Simulation summary

Within r²SCAN, Y2C3N6 (C2/m) ((001) plane strained biaxially by +2.4%, remaining dimensions unchanged) (remark: doubtful) is found to have a direction-averaged hole mass mh (harmonic mean) of 1.615 m0. MnCo2Cu4Pt (Fmm2) was studied in MACE-MPA-0 (machine-learned potential), where its formation enthalpy equals 0.05 eV atom⁻¹. MgZn5Te6 (P3m1) was studied in SevenNet-0 (machine-learned potential), where its V/N equals 30.4 Å^3/atom. TiHfN2 (R-3m) (at 4 GPa) was studied in LAK, where its electronic DOS in a window of about ±0.2 eV centered on the Fermi energy equals 0.382 states/eV per atom and its Fermi velocity averaged over the Fermi surface equals 6.571 10⁵ m/s. Within SevenNet-0 (machine-learned potential), SrPbGe2O6 (Fm-3m) (+1.5% uniaxial strain along [111]) is found to have a V/N of 11.8 Å^3/atom. Within HSE, Fe5Co2Sn (I4/mmm) is found to have an electronic DOS in a window of about ±0.2 eV centered on the Fermi energy of 0.352 states/eV per atom, an electron spin polarization in an energy window around EF of -37.65 % and a maximum spin magnetic moment on a single atom of 3.282 Bohr magnetons. Within r²SCAN+SOC, MnPt9Au2 (P4/mmm) ((100) plane strained biaxially by +1.5%, remaining dimensions unchanged) is found to have an electronic DOS in a window of about ±0.4 eV centered on the Fermi energy of 0.860 states/eV per atom, a maximum spin magnetic moment on a single atom of 4.040 Bohr magnetons and a largest orbital moment magnitude on any atom of 0.017 Bohr magnetons. hexagonal lanthanum oxysulfide ((0001) plane strained biaxially by +4.5%, remaining dimensions unchanged) was studied in MACE-MPA-0 (machine-learned potential) (remark: without LO-TO splitting), where its maximum zone-center phonon frequency (no LO-TO splitting) equals 391 1/cm. Within GGA-PBEsol, MnAl2GeO6 (R3) is found to have a formation enthalpy of -2.30 eV atom⁻¹. BeCu2PbTe4 (Ama2) was studied in SevenNet-0 (machine-learned potential), where its transverse acoustic velocity vT in polycrystalline form equals 1.268 km/s and its elastic Debye temperature θD equals 139.3 K. RuIr8 (I4/mmm) (+1.5% strain applied along the [100] axis) was studied in MACE-MPA-0 (machine-learned potential), where its strain energy per atom equals 5.799 meV atom⁻¹ and its uniaxial normal stress (compression negative) equals 8.411 GPa. Co3GaAl2 (I4/mmm) (56% unlike-species pairs, I4/mmm ordering) was studied in WC, where its electronic DOS in a window of about ±0.4 eV centered on the Fermi energy equals 0.542 states/eV per atom. HfSn4Se10 (P-3m1) (under biaxial strain of -0.5% in the (0001) plane) was studied in DFT-LDA, where its effective mass of electrons equals 0.41 m0. Within PET-MAD-S 1.6 (machine-learned potential), ditantalum silicide (I4/mcm) (-0.8% strain applied along the [100] axis) is found to have a V/N of 15.9 Å^3/atom. Au4Cu3 (Immm) was studied in EAM (force field) (remark: doubtful: it relaxed to a cell whose proportions differ from the given one's by over 8%), where its V/N equals 14.9 Å^3/atom. scandium antimonide (Pm-3m) was studied in AM05+SOC, where its electronic DOS in a window of about ±0.2 eV centered on the Fermi energy equals 1.334 states/eV per atom.